{"compound": "4H-carborundum", "space_group": "P6_3mc", "system": "P_Si-C_i complex, 4H polytype, charge 0, Cs symmetry, local vibrational mode: the highest of 4, mainly a stretch of C-C", "method": "DFT-r2SCAN", "harmonic isotopic shift Δν relative to ¹²C on ¹³C labeling of the defect's C atom [cm-1]": -34.5, "harmonic frequency shift on substituting ¹³C for ¹²C at a neighbouring site 1.40 Å from the defect C atom [cm-1]": -20.0}
{"compound": "c-elemental silicon", "system": "As_Si-C_i complex, charge +1, C1 symmetry, local vibrational mode: the highest of 2", "method": "DFT-r2SCAN", "harmonic isotopic shift Δν relative to ¹²C on ¹³C labeling of the defect's C atom [cm-1]": -31.1, "harmonic frequency shift on substituting ³⁰Si for ²⁸Si at a neighboring site 1.78 Å from the defect C atom [cm-1]": -3.3}
{"compound": "alpha-quartz silicon(IV) oxide", "space_group": "P3_221", "system": "C_Si-H_i complex, charge -1, C1 symmetry, local vibrational mode: the 6th highest of 6, in a phonon gap", "method": "DFT-r2SCAN", "remark": "its lab check passed, but had no case like this", "H→D isotope shift of the defect's harmonic vibrational frequency [cm-1]": -27.3, "H/D wavenumber ratio in the harmonic approximation on deuteration of the defect": 1.030, "harmonic isotopic shift Δν relative to ¹²C on ¹³C labeling of the defect's C atom [cm-1]": -16.7}
{"compound": "o-hafnium(IV) oxide", "space_group": "Pca2_1", "system": "N_O-H_i complex, charge -2, at a 4-fold site of O, C1 symmetry, local vibrational mode: the 3rd highest of 3", "method": "DFT-r2SCAN", "H→D isotope shift of the defect's harmonic vibrational frequency [cm-1]": -266.5, "H/D wavenumber ratio in the harmonic approximation on deuteration of the defect": 1.318}